Computed values

[r²SCAN] cubic iron silicide FeSi31 (I-43m, #217): largest atomic moment = 3.01 μB, magnetisation = 0.07 T
[r²SCAN] tetragonal cerium magnesium germanide CeMg2Ge2 (P4/mmm, #123): largest atomic moment = 0.96 μB, magnetisation = 0.00 T, size of the spin polarisation at Fermi level = 0.0 %, lead of parallel spins over the best other order = -15 meV per magnetic atom
[r²SCAN] tetragonal copper magnesium oxide CuMg26O27 (I4/mmm, #139) (remark: the magnetic order is undecided): largest atomic moment = 0.68 μB, magnetisation = 0.02 T
[r²SCAN] orthorhombic Ca2Ir2Cd intermetallic (Immm, #71) (remark: the magnetic order is undecided): largest atomic moment = 0.31 μB, magnetisation = 0.00 T, size of the spin polarisation at Fermi level = 0.0 %, lead of parallel spins over the best other order = -2 meV per magnetic atom
[r²SCAN] orthorhombic Ca2MgIr2 intermetallic (Immm, #71) (remark: the magnetic order is undecided): largest atomic moment = 0.27 μB, magnetisation = 0.06 T, size of the spin polarisation at Fermi level = 24 %, lead of parallel spins over the best other order = 2 meV per magnetic atom